Calculated properties

Q: What does HSE06, on the structure from r2SCAN, of the electrons alone, at long wavelengths give for vanadium(II) oxide (#59)?
A: The optical birefringence is 0.122 and the refraction index is 2.399.